Computed values

According to r2SCAN meta-GGA, Ca4ZnO5 [I4] has a largest ωLO among the polar modes of 580 cm-1.
At the r2SCAN meta-GGA level, ceria (CeO2) [Fm-3m] shows a position of the strongest infrared absorption band of 267 cm-1, an integrated molar absorption coefficient of the strongest IR band of 3684 km/mol, a total infrared absorption intensity of 3684 km/mol and a largest ωLO among the polar modes of 542 cm-1. Measurements on it find a zone-centre LO phonon of 585 cm⁻¹ (F1u mode).
At the r2SCAN + spin-orbit coupling level, holes in K2NiAs2 [Cmcm] (remark: The undoped crystal's own electrons and holes change the coefficient by 10 μV/K or more up to 10¹⁸ per cm³ at 300 K, up to 10²⁰ at 600 K and up to 10²⁰ at 900 K, and the second set's often at heavier doping and lower temperature too. Those values, of which some even have their sign reversed, hang on the gap, and on giving electrons and holes the same relaxation time. r2SCAN usually makes a gap too narrow. HSE06 gives these bands a gap of 1.41 eV) shows a Seebeck coefficient at 600 K and a carrier concentration of 1e+18 cm⁻³ of -202 uV/K, a Seebeck coefficient at 600 K and a carrier concentration of 1e+19 cm⁻³ of -88 uV/K, a Seebeck coefficient at 600 K and a carrier concentration of 1e+20 cm⁻³ of 278 uV/K and a Seebeck coefficient at 600 K and a carrier concentration of 1e+21 cm⁻³ of 108 uV/K.
At the r2SCAN meta-GGA level, Ti8CN7 [Fm-3m] shows a maximum phonon wavenumber of 677 cm-1, an average phonon frequency of 405 cm-1, a Debye temperature from the mean lattice vibrational frequency of 776 K, a widest gap in the phonon density of states of 143 cm-1, an E_ZPE of 75.2 meV per atom and a cv at 298 K of 0.586 J/(g K).
At the r2SCAN+rVV10 level, CsAgCl2 [P4/nmm] shows a frequency-pressure slope of the highest phonon mode of 14.4 cm-1/GPa, a −∂ln ν/∂ln V for the topmost phonon mode of 1.40, a smallest Gruneisen parameter of phonon modes at 50 cm-1 and above of 0.8 and a bulk modulus (K) of 23 GPa.
According to r2SCAN meta-GGA, Cu2MgSiSe4 [I-42m] has a per-axis rms displacement of Cu atoms from equilibrium at 0 K of 0.054 Å, a per-axis rms displacement of Mg atoms from equilibrium at 0 K of 0.062 Å, a per-axis rms displacement of Si atoms from equilibrium at 0 K of 0.048 Å and a per-axis rms displacement of Se atoms from equilibrium at 0 K of 0.043 Å.
According to r2SCAN + spin-orbit coupling, αII-VO(PO4) has an a-axis electrical conductivity per relaxation time σ/τ of the undoped material at 900 K of 0.00016 ×10¹⁸ per Ω m s and an intrinsic σ/τ along c at 900 K of 3.8e-05 ×10¹⁸ per Ω m s.
At the r2SCAN meta-GGA level, BiCuOSe [P4/nmm] shows a per-axis rms displacement of Bi atoms from equilibrium at 0 K of 0.035 Å, a per-axis rms displacement of Cu atoms from equilibrium at 0 K of 0.058 Å, a per-axis rms displacement of O atoms from equilibrium at 0 K of 0.058 Å and a per-axis rms displacement of Se atoms from equilibrium at 0 K of 0.044 Å.
At the r2SCAN meta-GGA level, clinoenstatite (MgSiO3) shows a root mean square displacement (RMSD) of O along the crystallographic a axis at 298 K of 0.071 Å, an rms displacement of O along the b axis at 298 K of 0.077 Å and an rms vibrational amplitude of oxygen in the c direction at 298 K of 0.071 Å.
According to HSE06 + spin-orbit coupling, In5SnSb3Te [P1] has a thermoelectric power of the undoped crystal at 300 K with density-of-states scattering of -176 uV/K, a thermoelectric power of the undoped crystal at 600 K with density-of-states scattering of -87 uV/K and a thermoelectric power of the undoped crystal at 900 K with density-of-states scattering of -55 uV/K.
According to r2SCAN meta-GGA, HoTe3 [Cmcm] has an unscreened plasma energy ħω_pl of 5.9 eV, a Fermi-surface rms of the electron group velocity of 1.47 ×10⁶ m/s, an ω_log of 9.3 meV, a root-mean-square phonon energy ħω_2 weighted by electron–phonon coupling of 11 meV, a λ⟨(ħω)²⟩ of 69 meV² and a phonon energy ħω where cumulative λ(ω) reaches λ/2 of 9.9 meV.
At the r2SCAN meta-GGA level, BaBi6O4(PO4)4 [P-1] shows an electron Fröhlich coupling constant of 4.94, a polaron binding energy E_pol (electron) of 243 meV, a Fröhlich coupling constant α for holes of 7.95 and an average energy of the polar longitudinal-optic modes of 45 meV.
At the r2SCAN meta-GGA level, Ti4GeSi3 [P2_1/m] (remark: without LO-TO splitting) shows a highest phonon wavenumber at q = 0 (without LO–TO splitting) of 458 cm-1.
At the r2SCAN meta-GGA level, CaSc2O4 [Cmcm] shows a static dielectric constant κ of 20.4.
At the r2SCAN+rVV10 level, TiGeTe6 [C2/m] shows a root mean square displacement (RMSD) of Te along the crystallographic a axis at 298 K of 0.134 Å, an rms displacement of Te along the b axis at 298 K of 0.103 Å and an rms vibrational amplitude of tellurium in the c direction at 298 K of 0.126 Å.
At the r2SCAN meta-GGA level, Li2SrGeS4 [I-42m] (at 300 K) shows a 50% thermal conductivity accumulation frequency of 62 cm-1 and a 90% thermal conductivity accumulation frequency of 175 cm-1.
At the r2SCAN meta-GGA level, CdAl4P4Se [R3m] (remark: signs depend on the cell's orientation) shows a r33 (electronic contribution) of -1.83 pm/V, a r22 (electronic contribution) of 1.18 pm/V, a r51 (electronic contribution) of 0.84 pm/V and a r13 (electronic contribution) of 0.88 pm/V.
At the r2SCAN meta-GGA level, tetrataenite (FeNi) shows a Fe-projected mean phonon frequency of 208 cm-1 and a Ni-projected mean phonon frequency of 206 cm-1.
At the r2SCAN meta-GGA level, Gd3WO6Cl3 [P6_3/m] shows a phonon contribution to the Helmholtz free energy (T = 50 K) of 55 meV per atom, a phonon contribution to the Helmholtz free energy (T = 100 K) of 52 meV per atom, a phonon contribution to the Helmholtz free energy (T = 200 K) of 39 meV per atom, a phonon contribution to the Helmholtz free energy (T = 298 K) of 18 meV per atom, a phonon contribution to the Helmholtz free energy (T = 600 K) of -87 meV per atom and a phonon contribution to the Helmholtz free energy (T = 1000 K) of -281 meV per atom.
At the r2SCAN+rVV10 and r2SCAN level, BOF [Cm] shows a Raman shift of the strongest line of 814 cm-1, a percentage contribution of the strongest mode to the total integrated Raman intensity of 67, a scattering efficiency of the strongest Raman-active phonon of 26 ×10⁻⁹ per cm per sr, a spectrally integrated Raman efficiency (all bands) of 38 ×10⁻⁹ per cm per sr and an average ion-clamped dielectric constant of 2.10.
At the r2SCAN meta-GGA level, Sc3MgO [Pm-3m] shows a phonon contribution to the Helmholtz free energy (T = 50 K) of 45 meV per atom, a phonon contribution to the Helmholtz free energy (T = 100 K) of 43 meV per atom, a phonon contribution to the Helmholtz free energy (T = 200 K) of 32 meV per atom, a phonon contribution to the Helmholtz free energy (T = 298 K) of 11 meV per atom, a phonon contribution to the Helmholtz free energy (T = 600 K) of -94 meV per atom and a phonon contribution to the Helmholtz free energy (T = 1000 K) of -291 meV per atom.
According to r2SCAN meta-GGA, Nd3MnAlS7 [P63] has an rms vibrational amplitude of neodymium in the c direction at 298 K of 0.097 Å, a u_rms,⊥c(Nd, 298 K) of 0.088 Å, an rms vibrational amplitude of manganese in the c direction at 298 K of 0.097 Å, a u_rms,⊥c(Mn, 298 K) of 0.102 Å, an rms vibrational amplitude of aluminum in the c direction at 298 K of 0.079 Å and a u_rms,⊥c(Al, 298 K) of 0.094 Å.
At the r2SCAN meta-GGA level, the Mo 3d XPS peak of Mo2GaC MAX phase [P6_3/mmc] (reference: molybdenum, in space group 229) shows a binding energy relative to the Fermi level of 227.96 eV, a chemical shift of the core level of 0.06 eV, an initial-state contribution to the core-level shift of 0.29 eV and a final-state screening contribution to the chemical shift of -0.23 eV.
According to HSE06 + spin-orbit coupling, free carriers (electrons) in CdMoTeO6 [P-42_1m] has a Seebeck coefficient at 900 K and a carrier concentration of 1e+18 cm⁻³ of -794 uV/K, a Seebeck coefficient at 900 K and a carrier concentration of 1e+19 cm⁻³ of -596 uV/K, a Seebeck coefficient at 900 K and a carrier concentration of 1e+20 cm⁻³ of -397 uV/K and a Seebeck coefficient at 900 K and a carrier concentration of 1e+21 cm⁻³ of -199 uV/K.